First-principles data

compound & case & method & remark & result \\
\hline
H-covered Si(111) (one H on each first-layer Si) after incorporating 0.9 HCl units per nm² of surface & recoil ejection of H from the surface, H recoil perpendicular to and away from the surface, outermost site, 1 H–Si surface bond, cell area 1.15 nm², 0 K & r2SCAN+rVV10 on r2SCAN geometries & the same calculation in r2SCAN missed its lab check on differences between elements' cohesive energies & frozen-geometry removal energy E$_{rem}$ of neutral H 3.47 eV \\
initially bare Al(110), then modified (added Br: 1.1 per nm²) & recoil ejection of AlBr from the surface, kick along the outward normal to the group AlBr as a whole, which has 7 Al-Al bonds to the surface and whose Al lies 2.32 Å below the highest atom, 0.90 nm² cell at 0 K & r2SCAN+rVV10 on r2SCAN geometries & the same calculation in r2SCAN missed its lab check on differences between elements' cohesive energies & energy cost of removing a neutral AlBr group with both fragment and surface held rigid 2.70 eV \\
initially bare Cu(100), then modified (added Cl: 1.0 per nm²) & recoil ejection of Cu from the surface, kick along the outward normal to the Cu atom, which has 8 Cu-Cu and 1 Cu-Cl bonds to the surface and lies 1.67 Å below the highest atom, 1.01 nm² cell at 0 K & r2SCAN & this method missed its lab check on differences between elements' cohesive energies & frozen-geometry removal energy E$_{rem}$ of neutral Cu 4.38 eV \\
rearranged form of amorphous HfO2 with F & recoil ejection of HfF from the surface, kick along the outward normal to the group HfF as a whole with ligands that it shared with its neighbours, which has 4 Hf-O, 2 Hf-F and 1 F-Hf bonds to the surface and whose Hf lies 3.49 Å below the highest atom, 1.19 nm² cell at 0 K & RPBE on r2SCAN geometries & not checked against measurements; a learned potential made the glass & energy cost of removing a neutral HfF group with both fragment and surface held rigid 18.91 eV \\